PBEsol on HSE06 geometries run on 4H-SiC (P63mc), B on C's site next to Cl on C's site, 4H polytype, charge -1, spin 1/2, on the hexagonal site of C and the quasi-cubic site of C, about C1 symmetry, nucleus: Si with 4 C at 1.89 to 1.90 Å and 1 Si at 2.65 Å, 2.65 Å from the atom with the most spin finished: N↑ − N↓ in the atom's Voronoi cell = 0.052 electrons
DD-PBE0 on HSE06 geometries run on monoclinic zirconia (P21/c), zirconium-site molybdenum (MoZr), charge -1, spin 3/2, about C1 symmetry, nucleus: Zr with 7 O at 2.06 to 2.27 Å, 3.18 Å from the atom with the most spin finished: N↑ − N↓ in the atom's Voronoi cell = 0.004 electrons
HSE06 hybrid DFT run on HfSiO4 (hafnium silicate) (I41/amd), hydrogen-silicon pair (H_i–Si_Hf), charge +2, spin 1/2, about C1 symmetry, nucleus: Si with 5 O at 1.68 to 1.92 Å and 1 Si at 2.51 Å, part of the defect, 3.18 Å from the atom with the most spin finished: N↑ − N↓ in the atom's Voronoi cell = -0.002 electrons
r2SCAN on HSE06 geometries run on Si2N2O (Cmc21), Bi on Si's site, charge 0, spin 1/2, about C1 symmetry, nucleus: Si with 1 O at 1.61 Å and 3 N at 1.68 to 1.75 Å, 4.83 Å from the atom with the most spin finished: N↑ − N↓ in the atom's Voronoi cell = 0.008 electrons
r2SCAN on HSE06 geometries run on monoclinic hafnium oxide (P21/c), hafnium-site vanadium, charge +2, spin 1/2, about C1 symmetry, nucleus: V with 6 O at 1.73 to 2.25 Å, part of the defect, 2.85 Å from the atom with the most spin (remark: a lower, rearranged state exists) finished: N↑ − N↓ in the atom's Voronoi cell = -0.015 electrons
PBEsol on HSE06 geometries run on wurtzite AlN (P63mc), Ca on Al's site next to Zr on Al's site, charge -1, spin 1/2, about Cs symmetry, nucleus: Zr with 5 N at 2.07 to 2.73 Å, part of the defect and with the most spin finished: N↑ − N↓ in the atom's Voronoi cell = 0.440 electrons
r2SCAN on HSE06 geometries run on ordered Hf0.5Zr0.5O2 (Pc), yttrium-carbon pair (YZr–CO), polar orthorhombic phase, Hf and Zr in alternate (001) planes, charge 0, spin 1/2, on the O site with 2 Hf and 1 Zr at a mean 2.11 Å, about C1 symmetry, nucleus: Y with 7 O at 2.16 to 2.99 Å and 1 C at 2.52 Å, part of the defect, 2.52 Å from the atom with the most spin (remark: this charge is never the stable one) finished: N↑ − N↓ in the atom's Voronoi cell = 0.049 electrons
PBEsol on HSE06 geometries run on zincblende gallium phosphide (F-43m), phosphorus-site silicon (SiP), charge 0, spin 1/2, about Cs symmetry, nucleus: Ga with 3 P at 2.34 to 2.36 Å and 1 Si at 2.45 Å, 2.45 Å from the atom with the most spin (remark: probably depends on the cell's size; sensitive to the k-mesh) finished: N↑ − N↓ in the atom's Voronoi cell = 0.059 electrons
HSE06 hybrid DFT run on germanium-I, substitutional manganese (MnGe), at the measured lattice, charge -1, spin 2, about Cs symmetry, nucleus: Ge with 4 Ge at 2.43 to 2.46 Å, 4.02 Å from the atom with the most spin, mean of 2 alike finished: N↑ − N↓ in the atom's Voronoi cell = 0.010 electrons, s-projected spin magnetization within the atom's PAW sphere = 0.003 electrons, site-projected net spin of p character (PAW sphere) = 0.003 electrons
DD-PBE0 on HSE06 geometries run on zincblende gallium arsenide (F-43m), silicon-oxygen pair (SiGa–OAs), charge +1, spin 1/2, about C1 symmetry, nucleus: Ga with 4 As at 2.45 to 2.46 Å, 4.08 Å from the atom with the most spin (remark: this charge is never the stable one) finished: N↑ − N↓ in the atom's Voronoi cell = 0.023 electrons
HSE06 hybrid DFT run on B1 magnesium oxide, magnesium-site copper (CuMg), charge +1, spin 1, about Oh symmetry, nucleus: Mg with 6 O at 2.08 to 2.11 Å, 2.98 Å from the atom with the most spin, mean of 12 alike finished: N↑ − N↓ in the atom's Voronoi cell = -0.002 electrons
PBEsol on HSE06 geometries run on bixbyite yttrium oxide, nitrogen-nitrogen pair (NO–NO), charge +1, spin 1/2, about C2 symmetry, nucleus: Y with 5 O at 2.23 to 2.30 Å and 1 N at 2.46 Å, 2.46 Å from the atom with the most spin, mean of 4 alike finished: N↑ − N↓ in the atom's Voronoi cell = 0.026 electrons
DD-PBE0 on HSE06 geometries run on sapphire (alumina), aluminum-site silver (AgAl), charge 0, spin 1, about C3 symmetry, nucleus: Ag with 6 O at 2.04 to 2.13 Å, part of the defect and with the most spin finished: N↑ − N↓ in the atom's Voronoi cell = 0.877 electrons
r2SCAN on HSE06 geometries run on alpha-quartz silica (P3221), tin-gallium pair (SnSi–GaSi), charge 0, spin 1/2, about C1 symmetry, nucleus: Sn with 4 O at 1.89 to 2.00 Å, part of the defect, 2.0 Å from the atom with the most spin finished: N↑ − N↓ in the atom's Voronoi cell = -0.009 electrons
HSE06 hybrid DFT run on zincblende Si0.5Ge0.5, silicon-site mercury (HgSi), an ordered alloy, charge +1, spin 3/2, about Td symmetry, nucleus: Si with 4 Ge at 2.40 Å, 7.87 Å from the atom with the most spin, mean of 12 alike (remark: the ground state is unsure; probably depends on the cell's size; sensitive to the k-mesh) finished: N↑ − N↓ in the atom's Voronoi cell = 0.017 electrons, s-projected spin magnetization within the atom's PAW sphere = 0.001 electrons, site-projected net spin of p character (PAW sphere) = 0.007 electrons, atomic d spin population ρd (PAW sphere) = 0.001 electrons
HSE06 hybrid DFT run on rutile tin dioxide (P42/mnm), tin-site palladium (PdSn), charge -1, spin 1/2, about C2h symmetry, nucleus: Sn with 6 O at 1.99 to 2.08 Å, 3.72 Å from the atom with the most spin, mean of 2 alike finished: N↑ − N↓ in the atom's Voronoi cell = 0.003 electrons, s-projected spin magnetization within the atom's PAW sphere = 0.001 electrons, site-projected net spin of p character (PAW sphere) = 0.001 electrons, atomic d spin population ρd (PAW sphere) = 0.002 electrons, f-orbital spin population in the atom's PAW sphere = 0.001 electrons
PBEsol on HSE06 geometries run on hexagonal lanthanum oxide (P-3m1), vacancy-hafnium pair (VLa–HfLa), charge -3, spin 1/2, about C1 symmetry, nucleus: La with 7 O at 2.39 to 2.74 Å, 3.88 Å from the atom with the most spin (remark: not fully relaxed; probably depends on the cell's size) finished: N↑ − N↓ in the atom's Voronoi cell = 0.097 electrons
PBEsol on HSE06 geometries run on h-boron nitride, silicon-beryllium pair (SiB–BeB), at the measured lattice, charge +1, spin 1/2, about C1 symmetry, nucleus: Si with 4 N at 1.63 to 1.99 Å, part of the defect, 4.06 Å from the atom with the most spin finished: N↑ − N↓ in the atom's Voronoi cell = 0.001 electrons
r2SCAN on HSE06 geometries run on beta-silicon nitride, germanium-germanium pair (GeSi–GeSi), charge -1, spin 1/2, about C1 symmetry, nucleus: Si with 4 N at 1.65 to 1.74 Å, 3.02 Å from the atom with the most spin (remark: this charge is never the stable one) finished: N↑ − N↓ in the atom's Voronoi cell = 0.030 electrons
PBEsol on HSE06 geometries run on ZB indium phosphide, hydrogen-oxygen pair (H_i–O_P), charge +1, spin 1/2, about C3v symmetry, nucleus: P with 4 In at 2.54 to 2.56 Å, 3.98 Å from the atom with the most spin, mean of 3 alike (remark: this charge is never the stable one) finished: N↑ − N↓ in the atom's Voronoi cell = 0.053 electrons
DD-PBE0 on HSE06 geometries run on diamond cubic Si (Fd-3m), Ag on Si's site next to interstitial H, charge 0, spin 1, about C3v symmetry, nucleus: Si with 1 H at 1.49 Å and 3 Si at 2.33 Å, 4.29 Å from the atom with the most spin (remark: not fully relaxed) finished: N↑ − N↓ in the atom's Voronoi cell = 0.007 electrons
r2SCAN on HSE06 geometries run on InGaZnO4 (IGZO) (P2/m), zinc-hafnium pair (ZnGa–HfIn), Ga and Zn ordered in rows, charge +1, spin 1/2, on the In site with 6 O at a mean 2.19 Å, about Cs symmetry, nucleus: Hf with 7 O at 2.08 to 2.33 Å, part of the defect, 6.18 Å from the atom with the most spin finished: N↑ − N↓ in the atom's Voronoi cell = 0.000 electrons
PBEsol on HSE06 geometries run on wurtzite gallium nitride (P63mc), lithium-manganese pair (Li_i–Mn_Ga), charge +1, spin 2, about C1 symmetry, nucleus: Mn with 4 N at 1.91 to 2.13 Å and 1 Li at 2.35 Å, part of the defect and with the most spin finished: N↑ − N↓ in the atom's Voronoi cell = 3.526 electrons
r2SCAN on HSE06 geometries run on C (carbon) (Fd-3m), substitutional gold (AuC), charge 0, spin 3/2, about Td symmetry, nucleus: C with 3 C at 1.49 Å and 1 Au at 1.91 Å, 1.91 Å from the atom with the most spin, mean of 4 alike finished: N↑ − N↓ in the atom's Voronoi cell = 0.378 electrons
r2SCAN on HSE06 geometries run on cubic indium oxide, oxygen-hafnium pair (O_i–Hf_In), charge 0, spin 1/2, on the In site with 6 O at a mean 2.19 Å, about C1 symmetry, nucleus: Hf with 7 O at 2.01 to 2.21 Å, part of the defect, 2.01 Å from the atom with the most spin (remark: this charge is never the stable one) finished: N↑ − N↓ in the atom's Voronoi cell = -0.017 electrons